Computed values

Within DFT-r2SCAN, S-decorated O vacancy near the interface of amorphous HfO₂ on amorphous In₃GaZn₂O₈ (0.1 Å into the amorphous HfO2 from interface 1) (remark: one site in one model; a metastable level in HSE06; the glass itself may hold the carrier; the defect moves or rebonds away from this site; includes a wider rearrangement of the stack; the same calculation in HSE06 missed its lab check) is found to have a thermodynamic charge-state transition energy (+6/+5) measured from the valence band top of amorphous In₃GaZn₂O₈ of 1.13 eV.